When gaseous Mg(NH2)(NEt2)⁻ (doublet, anion of: amido(diethylamido)magnesium) is calculated with ωB97X-D3(BJ), the shortest centre–ligand Mg–N bond distance is 1.959 Å, the longest Mg–N distance from the central atom to a ligand is 1.987 Å and the angle subtended at Mg by two N atoms is 127 deg.